Computed values

Compound  Symmetry  Case  Functional  Remark  Result  experiment
rhombohedral Au₂InSb  R3̄m  +2.4% [11̄00] uniaxial strain, lateral dimensions fixed  DFT-LDA  doubtful: it relaxed to a cell whose proportions differ from the given one's by over 8%  computed energy band gap 0.00 eV  -
triclinic SnAgF₆  P1̄  -  DFT (PBEsol)  -  near-Fermi-level density of states (DOS, window half-width ≈ 0.2 eV) 0.597 states/eV per atom  -
Ga3AlAsP3  Pm  -  HSE06 hybrid DFT  -  E_f -0.55 eV/atom  -
LaScNiCu  Amm2  on the lattice of LaYNiCu  HSE06 hybrid DFT  -  near-Fermi-level density of states (DOS, window half-width ≈ 0.2 eV) 0.713 states/eV per atom  -
tetragonal Hf₂Ba₃O₇  I4/mmm  -  r2SCAN meta-GGA  -  a-axis length 4.174 Å; c-axis lattice parameter 21.81 Å; density 7.700 g/cm3; mean nearest-neighbor separation 2.253 Å; shortest center-to-vertex distance in the Ba coordination polyhedron 2.654 Å; first-shell Ba bond distance (max.) 2.954 Å  -
NaCl-type indium(III) phosphide  -  biaxially strained by +1% in the (110) plane  HSE06 hybrid DFT  -  frequency of the lowest Γ-point optical mode (negative values denote imaginary frequencies) 124.5 cm-1  -
rhombohedral Pd₃Mo  R3̄m  -  HSE06 hybrid DFT  -  near-Fermi-level density of states (DOS, window half-width ≈ 0.2 eV) 0.691 states/eV per atom; average electron speed at the Fermi level 5.767 10⁵ m/s  -
rhombohedral NiRhSi₄  R3̄m  -  r2SCAN meta-GGA  -  volume 14.0 A^3/atom  -
Hf2TaC2  R-3m  -  r2SCAN meta-GGA  -  c-axis resistivity scaling figure of merit (ρ_0λ) 13.15 10⁻¹⁶ Ω m²  -
AgRh2Si  P4/mmm  -  optPBE-vdW  -  E_f -0.39 eV/atom  -
tetragonal ZnCuSr₂O₄  P4/mmm  +2% equibiaxial strain in (001), other strain components zero  HSE06 hybrid DFT  -  computed energy band gap 0.00 eV  -
monoclinic ordered Zr₀.₅Ti₀.₅O₂  C2  biaxially strained by +1.5% in the (001) plane  PET-MAD-S 1.6 (machine-learned potential)  -  strain energy 3.855 meV per atom; mean biaxial stress (tension positive) 3.105 GPa  -
cubic RuTaLiSi  F4̄3m  -  DFT (PBEsol)  -  bulk modulus K 202 GPa  -
monoclinic MoNa₂O₂Te₂  C2/c  -  HSE06 hybrid DFT  -  computed lowest direct bandgap 1.831 eV; polycrystalline shear modulus in the Voigt-Reuss-Hill approximation 5.25 GPa; E_Hill 13.75 GPa; ν_VRH 0.309; polycrystalline longitudinal sound velocity 2.299 km/s; transverse sound velocity v_t of the polycrystalline aggregate 1.208 km/s  -
monoclinic W₂ZrS₅Se  Cm  at 3 gigapascals  SCAN+rVV10  -  volume 19.0 A^3/atom  -
tetragonal PdPtRhNb  I4̄m2  -  r2SCAN meta-GGA  -  volume 15.2 A^3/atom  -
monoclinic B₄N₃P  Cm  -  PET-MAD-S 1.6 (machine-learned potential)  -  frequency of the lowest Γ-point optical mode (negative values denote imaginary frequencies) 350.2 cm-1  -
cubic Au₂LaCa  Fm3̄m  -  r2SCAN meta-GGA  -  E_f -0.87 eV/atom  -
Hf2TaNb3C4  C2  -  r2SCAN meta-GGA  -  mean interatomic distance between niobium and its 4 nearest neighbouring atoms 2.189 Å; mean interatomic distance between tantalum and its 4 nearest neighbouring atoms 2.173 Å  -
orthorhombic PtMg₂O₄  Pbam  -  r2SCAN meta-GGA  -  frequency of the lowest Γ-point optical mode (negative values denote imaginary frequencies) 88.65 cm-1  -
tetragonal GaAgSc₂  P4/mmm  -  r2SCAN+rVV10  doubtful: it includes the strain energy of another functional's geometry  E_f -0.50 eV/atom  -
tetragonal HfBa₂S₂Te₂  I4/mmm  -  DFT (PBEsol)  doubtful: the gap is so narrow that the bands may be crossed or inverted  computed lowest direct bandgap 0.028 eV  -
Ag (elemental silver)  -  biaxially strained by +1.5% in the (111) plane  HSE06 hybrid DFT  -  computed energy band gap 0.00 eV  unstrained Ag (Fm-3m): band gap 0 eV (a metal, no gap)
Li6SbAs  P4/mmm  1 + 1 superlattice  r2SCAN meta-GGA  -  effective mass of electrons 0.37 m_0  -